Computed values

Within r²SCAN+rVV10 shifted to the HSE06 gap, CHKN2 (#19) is found to have a threshold energy for direct absorption of 1 per micrometer of 6.22 eV, a calculated offset of the absorption onset above the band gap of 0.88 eV, a threshold energy for direct absorption of 10 per micrometer of 6.68 eV, a direct contribution to the absorption coefficient at 589 nm of 0.00 per μm and an ideal solar conversion efficiency of a 0.5 micron thick PV cell without phonon-assisted absorption of 0.0 %. Y3AmV4O16 (#21) was studied in r²SCAN shifted to the HSE06 gap, where its threshold energy for direct absorption of 1 per micrometer equals 2.94 eV, its calculated offset of the absorption onset above the band gap equals 0.03 eV, its threshold energy for direct absorption of 10 per micrometer equals 4.91 eV, its direct contribution to the absorption coefficient at 589 nm equals 0.00 per μm and its ideal solar conversion efficiency of a 0.5 micron thick PV cell without phonon-assisted absorption equals 1.6 %. Within r²SCAN shifted to the HSE06 gap, RbC3O3N7 (Pca21) is found to have a threshold energy for direct absorption of 1 per micrometer of 3.45 eV, a calculated offset of the absorption onset above the band gap of 0.01 eV, a threshold energy for direct absorption of 10 per micrometer of 4.77 eV, a direct contribution to the absorption coefficient at 589 nm of 0.00 per μm and an ideal solar conversion efficiency of a 0.5 micron thick PV cell without phonon-assisted absorption of 1.4 %. C7H16N2O4 (P21) was studied in r²SCAN+rVV10 shifted to the HSE06 gap, where its threshold energy for direct absorption of 1 per micrometer equals 6.40 eV, its calculated offset of the absorption onset above the band gap equals 0.00 eV, its threshold energy for direct absorption of 10 per micrometer equals 6.48 eV, its direct contribution to the absorption coefficient at 589 nm equals 0.00 per μm and its ideal solar conversion efficiency of a 0.5 micron thick PV cell without phonon-assisted absorption equals 0.0 %. Within r²SCAN shifted to the HSE06 gap + SOC, BiGeSbO6 (#163) is found to have a threshold energy for direct absorption of 1 per micrometer of 3.57 eV, a calculated offset of the absorption onset above the band gap of 0.34 eV, a threshold energy for direct absorption of 10 per micrometer of 3.98 eV, a direct contribution to the absorption coefficient at 589 nm of 0.00 per μm and an ideal solar conversion efficiency of a 0.5 micron thick PV cell without phonon-assisted absorption of 0.8 %. Within r²SCAN+rVV10 shifted to the HSE06 gap, C18H12O14Y2 (P-1) is found to have a threshold energy for direct absorption of 1 per micrometer of 4.37 eV, a calculated offset of the absorption onset above the band gap of 0.03 eV, a threshold energy for direct absorption of 10 per micrometer of 4.79 eV, a direct contribution to the absorption coefficient at 589 nm of 0.00 per μm and an ideal solar conversion efficiency of a 0.5 micron thick PV cell without phonon-assisted absorption of 0.0 %. Within r²SCAN shifted to the HSE06 gap, Rb3PaGe2O8 (#164) is found to have a threshold energy for direct absorption of 1 per micrometer of 5.07 eV, a calculated offset of the absorption onset above the band gap of 0.57 eV, a threshold energy for direct absorption of 10 per micrometer of 5.58 eV, a direct contribution to the absorption coefficient at 589 nm of 0.00 per μm and an ideal solar conversion efficiency of a 0.5 micron thick PV cell without phonon-assisted absorption of 0.0 %. Within r²SCAN+U shifted to the HSE06 gap, CaNiO3 (#194) is found to have a threshold energy for direct absorption of 1 per micrometer of 3.30 eV, a calculated offset of the absorption onset above the band gap of 0.45 eV, a threshold energy for direct absorption of 10 per micrometer of 3.52 eV, a direct contribution to the absorption coefficient at 589 nm of 0.00 per μm and an ideal solar conversion efficiency of a 0.5 micron thick PV cell without phonon-assisted absorption of 1.9 %. NH4NaS (#166) was studied in r²SCAN+rVV10 shifted to the HSE06 gap, where its threshold energy for direct absorption of 1 per micrometer equals 4.36 eV, its calculated offset of the absorption onset above the band gap equals 0.25 eV, its threshold energy for direct absorption of 10 per micrometer equals 4.87 eV, its direct contribution to the absorption coefficient at 589 nm equals 0.00 per μm and its ideal solar conversion efficiency of a 0.5 micron thick PV cell without phonon-assisted absorption equals 0.0 %. Within r²SCAN+rVV10 shifted to the HSE06 gap, C7H6N2S (#11) is found to have a threshold energy for direct absorption of 1 per micrometer of 4.23 eV, a calculated offset of the absorption onset above the band gap of 0.07 eV, a threshold energy for direct absorption of 10 per micrometer of 4.29 eV, a direct contribution to the absorption coefficient at 589 nm of 0.00 per μm and an ideal solar conversion efficiency of a 0.5 micron thick PV cell without phonon-assisted absorption of 0.0 %. Within r²SCAN shifted to the HSE06 gap, monoclinic HfMo2O8 (#15) is found to have a threshold energy for direct absorption of 1 per micrometer of 4.51 eV, a calculated offset of the absorption onset above the band gap of 0.14 eV, a threshold energy for direct absorption of 10 per micrometer of 4.81 eV, a direct contribution to the absorption coefficient at 589 nm of 0.00 per μm and an ideal solar conversion efficiency of a 0.5 micron thick PV cell without phonon-assisted absorption of 0.0 %. K3NaPb2O6 (#12) was studied in r²SCAN shifted to the HSE06 gap, where its threshold energy for direct absorption of 1 per micrometer equals 2.97 eV, its calculated offset of the absorption onset above the band gap equals 0.33 eV, its threshold energy for direct absorption of 10 per micrometer equals 3.40 eV, its direct contribution to the absorption coefficient at 589 nm equals 0.00 per μm and its ideal solar conversion efficiency of a 0.5 micron thick PV cell without phonon-assisted absorption equals 4.9 %. NH4KI2 (#141) was studied in r²SCAN shifted to the HSE06 gap + SOC, where its threshold energy for direct absorption of 1 per micrometer equals 4.43 eV, its calculated offset of the absorption onset above the band gap equals 0.02 eV, its threshold energy for direct absorption of 10 per micrometer equals 5.48 eV, its direct contribution to the absorption coefficient at 589 nm equals 0.00 per μm and its ideal solar conversion efficiency of a 0.5 micron thick PV cell without phonon-assisted absorption equals 0.0 %. Fr3ThF7 (Cm) was studied in r²SCAN shifted to the HSE06 gap, where its threshold energy for direct absorption of 1 per micrometer equals 7.73 eV, its calculated offset of the absorption onset above the band gap equals 0.45 eV, its threshold energy for direct absorption of 10 per micrometer equals 8.95 eV, its direct contribution to the absorption coefficient at 589 nm equals 0.00 per μm and its ideal solar conversion efficiency of a 0.5 micron thick PV cell without phonon-assisted absorption equals 0.0 %. Within r²SCAN shifted to the HSE06 gap, Rb2KReO4 (#82) is found to have a threshold energy for direct absorption of 1 per micrometer of 3.36 eV, a calculated offset of the absorption onset above the band gap of 0.12 eV, a threshold energy for direct absorption of 10 per micrometer of 3.61 eV, a direct contribution to the absorption coefficient at 589 nm of 0.00 per μm and an ideal solar conversion efficiency of a 0.5 micron thick PV cell without phonon-assisted absorption of 1.7 %. Within r²SCAN shifted to the HSE06 gap, Y3ScS6 (#148) is found to have a threshold energy for direct absorption of 1 per micrometer of 3.62 eV, a calculated offset of the absorption onset above the band gap of 0.12 eV, a threshold energy for direct absorption of 10 per micrometer of 3.80 eV, a direct contribution to the absorption coefficient at 589 nm of 0.00 per μm and an ideal solar conversion efficiency of a 0.5 micron thick PV cell without phonon-assisted absorption of 0.8 %. YInSnCl6 (#149) was studied in r²SCAN+rVV10 shifted to the HSE06 gap, where its threshold energy for direct absorption of 1 per micrometer equals 4.08 eV, its calculated offset of the absorption onset above the band gap equals 0.06 eV, its threshold energy for direct absorption of 10 per micrometer equals 4.49 eV, its direct contribution to the absorption coefficient at 589 nm equals 0.00 per μm and its ideal solar conversion efficiency of a 0.5 micron thick PV cell without phonon-assisted absorption equals 0.0 %. Within r²SCAN+rVV10 shifted to the HSE06 gap, H3BO3 (P32) is found to have a threshold energy for direct absorption of 1 per micrometer of 9.16 eV, a calculated offset of the absorption onset above the band gap of 0.98 eV, a threshold energy for direct absorption of 10 per micrometer of 9.72 eV, a direct contribution to the absorption coefficient at 589 nm of 0.00 per μm and an ideal solar conversion efficiency of a 0.5 micron thick PV cell without phonon-assisted absorption of 0.0 %. CsNaPtBr6 (#149) was studied in r²SCAN+rVV10 shifted to the HSE06 gap, where its threshold energy for direct absorption of 1 per micrometer equals 3.00 eV, its calculated offset of the absorption onset above the band gap equals 0.07 eV, its threshold energy for direct absorption of 10 per micrometer equals 3.15 eV, its direct contribution to the absorption coefficient at 589 nm equals 0.00 per μm and its ideal solar conversion efficiency of a 0.5 micron thick PV cell without phonon-assisted absorption equals 4.7 %. Within r²SCAN shifted to the HSE06 gap, Ba3HfF10 (#63) is found to have a threshold energy for direct absorption of 1 per micrometer of 9.07 eV, a calculated offset of the absorption onset above the band gap of 0.12 eV, a threshold energy for direct absorption of 10 per micrometer of 10.18 eV, a direct contribution to the absorption coefficient at 589 nm of 0.00 per μm and an ideal solar conversion efficiency of a 0.5 micron thick PV cell without phonon-assisted absorption of 0.0 %. Within r²SCAN+rVV10 shifted to the HSE06 gap, Sb2O3 (#12) is found to have a threshold energy for direct absorption of 1 per micrometer of 4.01 eV, a calculated offset of the absorption onset above the band gap of 0.12 eV, a threshold energy for direct absorption of 10 per micrometer of 4.14 eV, a direct contribution to the absorption coefficient at 589 nm of 0.00 per μm and an ideal solar conversion efficiency of a 0.5 micron thick PV cell without phonon-assisted absorption of 0.0 %. LaI3 (#63) was studied in r²SCAN+rVV10 shifted to the HSE06 gap, where its threshold energy for direct absorption of 1 per micrometer equals 3.26 eV, its calculated offset of the absorption onset above the band gap equals 0.61 eV, its threshold energy for direct absorption of 10 per micrometer equals 3.66 eV, its direct contribution to the absorption coefficient at 589 nm equals 0.00 per μm and its ideal solar conversion efficiency of a 0.5 micron thick PV cell without phonon-assisted absorption equals 2.5 %. SrHTe (R3m) was studied in r²SCAN+rVV10 shifted to the HSE06 gap, where its threshold energy for direct absorption of 1 per micrometer equals 3.61 eV, its calculated offset of the absorption onset above the band gap equals 0.53 eV, its threshold energy for direct absorption of 10 per micrometer equals 3.69 eV, its direct contribution to the absorption coefficient at 589 nm equals 0.00 per μm and its ideal solar conversion efficiency of a 0.5 micron thick PV cell without phonon-assisted absorption equals 0.8 %. Within r²SCAN shifted to the HSE06 gap, Ba4HfO6 (#167) is found to have a threshold energy for direct absorption of 1 per micrometer of 4.85 eV, a calculated offset of the absorption onset above the band gap of 0.34 eV, a threshold energy for direct absorption of 10 per micrometer of 4.99 eV, a direct contribution to the absorption coefficient at 589 nm of 0.00 per μm and an ideal solar conversion efficiency of a 0.5 micron thick PV cell without phonon-assisted absorption of 0.0 %. C9H10Cl2CuN2 (#2) was studied in r²SCAN+rVV10 shifted to the HSE06 gap, where its threshold energy for direct absorption of 1 per micrometer equals 3.12 eV, its calculated offset of the absorption onset above the band gap equals 0.04 eV, its threshold energy for direct absorption of 10 per micrometer equals 3.64 eV, its direct contribution to the absorption coefficient at 589 nm equals 0.00 per μm and its ideal solar conversion efficiency of a 0.5 micron thick PV cell without phonon-assisted absorption equals 3.0 %. MgMnP2O7 (#14) was studied in r²SCAN+U shifted to the HSE06 gap, where its threshold energy for direct absorption of 1 per micrometer equals 6.33 eV, its calculated offset of the absorption onset above the band gap equals 0.77 eV, its threshold energy for direct absorption of 10 per micrometer equals 8.01 eV, its direct contribution to the absorption coefficient at 589 nm equals 0.00 per μm and its ideal solar conversion efficiency of a 0.5 micron thick PV cell without phonon-assisted absorption equals 0.0 %. Within r²SCAN+rVV10 shifted to the HSE06 gap, C5H4N4O (C2/c) is found to have a threshold energy for direct absorption of 1 per micrometer of 4.27 eV, a calculated offset of the absorption onset above the band gap of 0.35 eV, a threshold energy for direct absorption of 10 per micrometer of 4.30 eV, a direct contribution to the absorption coefficient at 589 nm of 0.00 per μm and an ideal solar conversion efficiency of a 0.5 micron thick PV cell without phonon-assisted absorption of 0.0 %. Within r²SCAN+rVV10 shifted to the HSE06 gap, BiGaO3 (R-3) is found to have a threshold energy for direct absorption of 1 per micrometer of 4.23 eV, a calculated offset of the absorption onset above the band gap of 0.07 eV, a threshold energy for direct absorption of 10 per micrometer of 4.73 eV, a direct contribution to the absorption coefficient at 589 nm of 0.00 per μm and an ideal solar conversion efficiency of a 0.5 micron thick PV cell without phonon-assisted absorption of 0.0 %. K2PbVCl6 (#2) was studied in r²SCAN+U+rVV10 shifted to the HSE06 gap, where its threshold energy for direct absorption of 1 per micrometer equals 3.68 eV, its calculated offset of the absorption onset above the band gap equals 0.11 eV, its threshold energy for direct absorption of 10 per micrometer equals 5.42 eV, its direct contribution to the absorption coefficient at 589 nm equals 0.00 per μm and its ideal solar conversion efficiency of a 0.5 micron thick PV cell without phonon-assisted absorption equals 0.6 %. Within r²SCAN shifted to the HSE06 gap, BaCaLaBiO6 (P42/nnm) is found to have a threshold energy for direct absorption of 1 per micrometer of 4.15 eV, a calculated offset of the absorption onset above the band gap of 0.31 eV, a threshold energy for direct absorption of 10 per micrometer of 4.38 eV, a direct contribution to the absorption coefficient at 589 nm of 0.00 per μm and an ideal solar conversion efficiency of a 0.5 micron thick PV cell without phonon-assisted absorption of 0.0 %. Within r²SCAN shifted to the HSE06 gap, PdHfF6 (#163) is found to have a threshold energy for direct absorption of 1 per micrometer of 4.44 eV, a calculated offset of the absorption onset above the band gap of 0.00 eV, a threshold energy for direct absorption of 10 per micrometer of 4.49 eV, a direct contribution to the absorption coefficient at 589 nm of 0.00 per μm and an ideal solar conversion efficiency of a 0.5 micron thick PV cell without phonon-assisted absorption of 0.0 %. MgCr2O6 (#12) was studied in r²SCAN+U shifted to the HSE06 gap, where its threshold energy for direct absorption of 1 per micrometer equals 3.04 eV, its calculated offset of the absorption onset above the band gap equals 0.47 eV, its threshold energy for direct absorption of 10 per micrometer equals 3.16 eV, its direct contribution to the absorption coefficient at 589 nm equals 0.00 per μm and its ideal solar conversion efficiency of a 0.5 micron thick PV cell without phonon-assisted absorption equals 3.3 %.